Computed values

## indium monotelluride (space group C2/m)
r2SCAN+rVV10 results
me*: 0.23 m_e
measured: InTe (tetragonal, I4/mcm): electron mass = 0.09 m_e

## Nd14Ti15O39S12 (space group C2)
r²SCAN results
ε∞: 5.98
minimum optical vibrational frequency: 33 cm-1
maximum zone-center phonon frequency with LO-TO splitting: 1026 cm-1
maximum principal value of the titanium Born effective charge tensor: 9.24 e
maximum refractive index n over all polarization directions: 2.46

## SiB2O5 (space group P1)
r2SCAN+rVV10 results
magnetic moment per atom: 0.0 μ_B/atom

## Y2ON (space group R-3m)
r²SCAN results
lowest principal value of ρe-ph at 300 K from the r2SCAN functional: 14.21 μΩ·cm
resistivity anisotropy ρ_max/ρ_min (r2SCAN): 1.16
phonon contribution to the resistivity at 77 K (Ziman formula, r2SCAN meta-GGA): 0.94 μΩ·cm
temperature coefficient of resistivity (TCR) due to electron-phonon scattering at 300 K, calculated with r2SCAN: 0.44 % per K
electron transport lifetime τtr at 300 K (Drude model, r2SCAN): 9.7 fs
plasma energy ħω_p (r2SCAN): 5.83 eV

## Bi2NbSbO8 (space group C2)
r2SCAN+rVV10 results
mean atomic volume: 13 A^3/atom

## Lu2BN (space group Cmcm)
PBE results
heat of formation: -1.0 eV atom⁻¹

## 2H-tantalum diselenide (space group P6_3/mmc)
r²SCAN results
spectral width of the transparent region above the lowest plasmon frequency: 0.32 eV
width of the hyperbolic energy window: 0.23 eV
metric chroma (C*): 9
L*: 60
red–green coordinate a*: -2
CIE 1976 colour parameter b*: -8

## LuGeF7 (space group P63/m)
r²SCAN results
static dielectric constant: 7

## Ba2TeI2 (space group R-3m)
r2SCAN+rVV10 results
volumetric mass density: 4.56 g/cm³
energy relative to competing phases: 65 meV/atom
E_coh: 4.01 eV atom⁻¹

## Ba2PdZrO6 (space group Fm-3m)
r²SCAN results
ε∞: 6.43
minimum optical vibrational frequency: 120 cm-1
maximum zone-center phonon frequency with LO-TO splitting: 749 cm-1
maximum refractive index n over all polarization directions: 2.54
maximum principal value of the zirconium Born effective charge tensor: 7.61 e

## zinc perrhenate (space group P-3m1)
r²SCAN results
magnetic moment per atom: 0.0 μ_B/atom

## LuReSi (space group Pnma)
r²SCAN results
magnetic moment per atom: 0.0 μ_B/atom

## RbAuP (space group Cmce)
HSE06 with spin-orbit coupling results
HSE06 direct–fundamental gap difference including SOC: 0.59 eV
spin–orbit lowering of the HSE06 gap Eg: 0.04 eV

## zircon-type samarium vanadate
r²SCAN results
average O 1s screening shift: 1.39 eV

## KNaCl2 (space group Imma), compare: mixture
RPBE against the same mixture results
E_RPBE(compound) − E_RPBE(competing-phase mixture): 34 meV/atom

## K2NaBN2 (space group C2/m)
HSE06 results
heat of formation: -0.4 eV atom⁻¹

## MgZn3Ti2O8 (space group Cc)
r²SCAN results
mean atomic volume: 11 A^3/atom

## CaLuRh4 (space group F-43m), wavelength: 633, thickness: 10
PBEsol results
average C_abs/V of a small sphere in water (λ = 700–1350 nm): 2.4 μm² per μm³
average interband ε2 from 800 to 2500 nm: 58.4

## Ba2CuRhN2 (space group Pmmm)
PBEsol results
square-wire resistivity ρ (w = 8 nm, T = 300 K): 8.0 μΩ·cm

## sodium orthovanadate (space group P2_1)
HSE06, on the structure from r2SCAN, of the electrons alone, at long wavelengths results
n_HSE06: 1.619
Δn (HSE06): 0.016

## CsCu6P2 (space group P4/mmm)
PBE results
heat of formation: -0.2 eV atom⁻¹

## Bi3TeBr7 (space group P3m1)
HSE06 with spin-orbit coupling results
Eg^dir − Eg (HSE06+SOC): 0.27 eV
HSE06 VBM valley splitting: 160 meV

## Sc2NH (space group R-3m)
r2SCAN, for the best-conducting or the mean polarisation results
energy ħω_pl of the lowest plasma resonance (highest-conductivity or mean polarisation): 14.45 eV

## GeSi (space group P6_3mc), temperature: 300, doping: 20
r2SCAN's bands with HSE06's correction to the gap (with spin-orbit coupling) results
calculated signed energy gap Eg including SOC (negative for overlapping bands): 0.99 eV